the gas-phase dissociative electron attachment e⁻ + RuClBr3 → RuBr3 + Cl⁻ by r²SCAN-D4//ωB97X-D3(BJ) (remark: not checked against measurements) => thermochemical threshold energy at 0 K -0.87 eV
Pd_4 cluster on the clean W-terminated WC(0001) surface, unreacted with the surface by RPBE (remark: the same calculation in r2SCAN+rVV10 missed its lab check; a larger cell may hold a lower, longer shape) => energy of the heaped or upright form less the flat-lying form 1.76 eV
the gas-phase dissociative electron attachment e⁻ + MoMe5 → MoMe4 + CH3⁻ by r²SCAN-D4//ωB97X-D3(BJ) (remark: not checked against measurements) => thermochemical threshold energy at 0 K 1.27 eV
p(2×2)-O/Ir(111) (0.25 ML, fcc hollow), C atom (in CHO; bonded to H and O, and to O of the surface) of reacted HCHO (split into CHO (on Ir and O) and H (on Ir)), coverage 0.98 per nm² by RPBE ΔSCF on r²SCAN+rVV10 geometries (remark: not checked against measurements; other products may be lower) => core-level C 1s binding-energy shift (relative to C bonded to 2 H and O in gaseous HCHO, after adding the adsorbate-free surface's work function) -2.20 eV
amorphous SiO2 with 4.1 OH per nm², etch step (*O)2SiF2 + HF(g) + iPrOH(g) → (*O)SiF3 + *OH + CH3(CH(CH3)(OH))(g) (HF breaking the Si-O back bond, with iPrOH as the proton's relay; once the site has reacted with 1 HF), at the Si that starts bonded to F at 1.57, F at 1.58, O at 1.60 and O at 1.61 Å, whose 1.61 Å bond breaks, 1.45 nm² cell by r²SCAN+rVV10 (remark: one patch of a glass that a learned potential made; one site of one small amorphous model; the surface is metastable, as it has a lower form) => length of the new Si-F bond in the product 1.57 Å, length of the new O-H bond in the product 0.97 Å
amorphous In-Ga-Zn oxide (In:Ga:Zn = 3:1:2), metal with the most spin at an O vacancy (charge +1) by HSE06 on r²SCAN geometries (remark: not checked against measurements; a learned potential made the glass; this method's Ga and In couplings were 30 to 70% too small in two measured radicals; the isotropic part lacks core polarization; such forms are almost never the stable ones; most sites may ionize in a larger cell) => isotropic ¹¹⁵In hyperfine coupling (mean over 10 sites where that is In) 3457 MHz, isotropic ¹¹⁵In hyperfine coupling (lowest of 10 sites where that is In) 1761 MHz, isotropic ¹¹⁵In hyperfine coupling (highest of 10 sites where that is In) 5913 MHz, scatter (1σ) of the isotropic ¹¹⁵In hyperfine coupling (over 10 sites where that is In) 1350 MHz
clean (010)-oriented NiSi surface (Pnma convention, b shorter than a and c), O atom (bonded to S, and to Si of the surface) of intact adsorbed SOCl2, coverage 0.89 per nm² by RPBE ΔSCF on r²SCAN+rVV10 geometries (remark: not checked against measurements; the thin slab distorts; the surface is metastable, as it has a lower form; at best metastable, as a reacted form is lower) => core-level O 1s binding-energy shift (relative to O bonded to S in gaseous SOCl2, after adding the adsorbate-free surface's work function) -2.39 eV
germanium (Ge), substitutional N complexed with substitutional B, at the measured lattice, charge 0, atom: Ge with 1 N at 1.96 Å and 3 Ge at 2.47 to 2.52 Å, 2.0 Å from the defect by PBEsol ΔSCF on r²SCAN geometries (remark: such values missed their lab check; one k-point can split like atoms by about 0.3 eV; less sure, as charge may have moved towards the hole) => core-level Ge 2p binding-energy shift (relative to the perfect crystal) 0.41 eV
crystalline germanium (Fd-3m) with 3.4×10²⁰ cm⁻³ of aluminum impurities occupying 0.781% of the lattice sites, periodic array of neutral dopants, at the undoped r2SCAN lattice, no spin-orbit coupling, conduction band edge taken at L by TASK on r²SCAN geometries (remark: not checked against measurements) => Fermi level below the valence band edge (undoped host with as many holes in jellium) 0.235 eV
surface obtained by adsorbing 1.7 HBr per nm² on the bare (101) face of anatase TiO$_2$, 1.16 nm² cell by r²SCAN+rVV10 => mean Bader charge before the modification (surface O bonded to 1 H of the added atoms) -1.04 e, mean Bader charge after the modification (surface O bonded to 1 H of the added atoms) -1.24 e, mean length of the intact back bonds to Ti before the modification (surface O bonded to 1 H of the added atoms) 1.829 Å, mean length of the intact back bonds to Ti after the modification (surface O bonded to 1 H of the added atoms) 1.988 Å
Al in place of Ti at the 180° domain wall on (100) in tetragonal PbTiO3, with a and b clamped to SrTiO3, charge -1, defect at (0.5, 0.5, 0.5) of the non-polar parent's cell, one defect per 65 Å² of wall by LDA on r²SCAN+rVV10 geometries (remark: not checked against measurements; uncorrected for its images' field, which can attract the wall) => binding energy to the wall (positive if they attract) 0.124 eV, size of its energy difference between the two domains 0.002 eV
polar orthorhombic (Pca21) HfO2 with Ca on 6.25% of the cation sites and compensating vacancies on 3.12% of the O sites, (001) film at 0% biaxial strain, one quasi-random Hf30Ca2O62 cell by LDA (remark: not checked against measurements) => mean static permittivity (at fixed strain) 20.8, static permittivity normal to the film (at fixed strain) 21.7, mean optical permittivity 5.02, static permittivity along the long axis a (at fixed strain) 18.8, static permittivity along b (at fixed strain) 21.9, static permittivity along the polar axis c (at fixed strain) 21.7
non-crystalline In–Ga–Zn oxide with [In]:[Ga]:[Zn] = 1:2:1, O atom (neighbours Zn at 1.93 Å (which has 4 O), Zn at 1.94 Å (4 O), Zn at 2.01 Å (4 O), Ga at 2.02 Å (5 O)), defect-free, quenched sample 4, 1 eV broadening, energy scale calibrated to ZnO's measured peak by LAK with a full core hole on r²SCAN geometries (remark: not checked against measurements; a learned potential made the glass) => peak cross-section of the O K-edge absorption (1st of 3 peaks) 1.04 Mb, peak cross-section of the O K-edge absorption (2nd of 3 peaks) 0.98 Mb, peak cross-section of the O K-edge absorption (3rd of 3 peaks) 0.53 Mb
two-atom system of uncharged Hg and Pb in free space, lowest electronic state found, spin-unrestricted by scalar-relativistic Hartree-Fock (remark: unlike r2SCAN's) => net number of unpaired spins (0.6 Å apart) 4
the gas-phase dissociative ionization e⁻ + GeHFCl2 → GeHCl2⁺ + F + 2 e⁻ by B2GP-PLYP-D3(BJ)//ωB97X-D3(BJ) (remark: not checked against measurements) => thermochemical threshold energy at 0 K 13.42 eV
titanium trialuminide (TiAl$_3$) [No. 139], shear displacement by [100] across the (010) plane, between atomic planes 1.91 Å apart by r²SCAN => slip vector length 3.825 Å
breakdown of surface-bound Al(CH$_3$)$_2$Cl to adsorbed Al(CH$_3$)Cl and CH$_3$ fragments on Al-terminated θ-CuAl$_2$(001) already covered by 2.2 × 10¹⁴ acac ligands/cm², 1.83 nm² cell, acac: acetylacetonate by r²SCAN+rVV10//rev-vdW-DF2 (remark: the same calculation in rev-vdW-DF2 missed its lab check on clean surfaces' barriers; the layer has a lower arrangement that the search missed; the surface itself rearranges; it binds differently on the clean surface; the clean surface's cell may differ in width) => energy of the transition state less that on the clean surface, both relative to the gas 0.34 eV
Ru(0001) with a terrace Br density of 1.0 per nm², etch step *Ru + *Br → RuBr(g) (the Ru is an adatom, and takes Br from the terrace), 1.01 nm² cell by rev-vdW-DF2//r²SCAN+rVV10 (remark: not checked against measurements; a structure isn't fully relaxed; its electronic state is in doubt) => reverse barrier (from the adsorbed products) 0.04 eV
MoOCl$_3$/Mo(321) by optB88-vdW//rev-vdW-DF2 (remark: the same calculation in rev-vdW-DF2 missed its lab check; some starts fell apart, so it may be short-lived) => adsorption energy (negative if bound) -6.35 eV, formation energy (against Mo(s), HCl(g), H2O(g) and H2(g)) -7.11 eV
elementary step CHNCH* + * → HCN* + CH* on tetragonal MoSi$_2$(112) with Si termination by optB88-vdW//rev-vdW-DF2 (remark: not checked against measurements; the surface itself rearranges) => reaction energy (each species adsorbed separately) -0.97 eV
(111)-oriented silicon with hydrogen surface termination outside the reaction site, band of the rock of GeH3 bonded to Si (mixed with the motion of the slab's own bonds; 2 modes per cell) at the reacting site after the step GeH4(g) → GeH3* + H* (at two neighbouring top atoms (bare Si and bare Si)), 1.2 nm² cell by rev-vdW-DF2 (remark: the product may have lower forms; less sure, as it couples to atoms that were held) => harmonic wavenumber (intensity-weighted mean) 458 cm-1
TaN(001)/a-HfO$_2$/TaN(001) MIM structure with 4.8 added oxygen atoms per nm², Hf atom (bonded to 8 O at 2.10 to 2.35 Å; 5.3 Å into the amorphous HfO2 from the electrode's outer plane) in a stack by r²SCAN (remark: one small model of the interface; the stack has a lower, rebuilt form) => Bader charge of Hf (ground state) 2.66 e
c-diindium trioxide, interstitial F atom complexed with a substitutional F impurity at the O site, charge +1, spin 1/2, about C1 symmetry, nucleus: In with 6 O at 2.08 to 2.26 Å, 2.16 Å from the atom with the most spin by r²SCAN on HSE06 geometries (remark: the isotropic part lacks core polarization) => isotropic ¹¹⁵In hyperfine coupling a -139 MHz, axial ¹¹⁵In hyperfine coupling b (A∥ = a + 2b) -3.33 MHz
Ni$_2$Al$_3$ [No. 164], Al self-interstitial, in an open site, not as a dumbbell, lowest such form found by r²SCAN + dilute-defect thermodynamics (remark: not checked against measurements) => effective (Arrhenius) formation energy at 300 °C (stoichiometric crystal) 0.59 eV, effective (Arrhenius) formation energy at 300 °C (0.2 at.% excess Al) 0.36 eV, effective (Arrhenius) formation energy at 300 °C (0.2 at.% excess Ni) 0.96 eV
gaseous Sn(OH)(Me-amd), name: (N,N'-dimethylacetamidinato)(hydroxo)tin by r²SCAN-D4//ωB97X-D3(BJ) (remark: not checked against measurements) => vertical ionization energy 7.71 eV, adiabatic ionization energy 7.23 eV, adiabatic electron affinity (the anion is rearranged) 0.29 eV, anion vertical detachment energy (the anion is rearranged) 1.34 eV
molybdenum monophosphide (MoP) [No. 187], suspended (0001)-oriented film, 4.93 nm in thickness,, 31 atomic layers, both faces Mo-terminated, 300 K, current along [11-20], by projection on atomic spheres by r²SCAN => share of the ballistic conductance carried by surface states (over 75% of their weight within 5 Å of the surface) 9 %
an isolated pair of neutral Cu and Zr atoms, lowest electronic state found, spin-unrestricted by scalar-relativistic CCSD(T) (remark: unlike r2SCAN's) => net number of unpaired spins (0.6 Å apart) 3
an O vacancy holding one H in amorphous In-Ga-Zn oxide (In:Ga:Zn = 1:1:4), charge +1, with H bonded to Zn at 1.86 Å, Zn at 1.90 Å, In at 1.90 Å, and 2.46 Å from the nearest O by r²SCAN (remark: a learned potential made the glass; this method's wavenumbers just missed their lab check) => highest harmonic wavenumber of H 1420 cm-1, Bader charge of H -0.47 e
amorphous phosphosilicate with a 1:8 phosphorus-to-silicon atom ratio (represented by Si$_{32}$P$_4$O$_{74}$), reaction P=O + HF → P(F)-OH of one molecule with one P=O bond, at one 1.45 Å bond picked for a low transition state, with the attacked P bonded to 4 O, and the double bond's O to 1 P by transition-state theory on r²SCAN+rVV10 (remark: not checked against measurements; the glass is a bond-switching model; other bonds change too; the highest of 2 saddles; rough, as the saddle's unstable mode wasn't resolved; no tunnelling or back reaction) => log10 of the prefactor in s⁻¹ (including the zero-point term, 900 °C) 12.5
an isolated pair of neutral In and Bi atoms, lowest electronic state found, relative to the separate atoms by scalar-relativistic Hartree-Fock (remark: not checked against measurements; lacks spin-orbit coupling, which matters here) => interaction energy (1.2 Å apart) 151.2 eV, interaction energy (1.3 Å apart) 98.54 eV, interaction energy (1.4 Å apart) 64.95 eV, interaction energy (1.5 Å apart) 43.29 eV, interaction energy (1.6 Å apart) 29.15 eV, interaction energy (1.8 Å apart) 13.54 eV
monoclinic hafnium(IV) oxide, substitutional Co impurity at the Hf site, net spin 3 μB at charge +2 and 2 μB at charge +1, in a metastable form at charge +1 by DD-r²SCAN (remark: the same atoms are lower as another defect; the spin is unsure; such values missed their lab check) => vertical emission energy if radiative (electron capture at charge +2) 4.64 eV
the reaction CHCHCCHCHC* → CCHCHCCHC* + H* on Si-terminated C49-TiSi2(021) (axes a < c < b) by harmonic transition-state theory on optB88-vdW//rev-vdW-DF2 (remark: the same calculation in rev-vdW-DF2 missed its lab check on barriers) => log10 of the backward rate constant in s⁻¹ (300 °C, per site at unit coverages) 9.2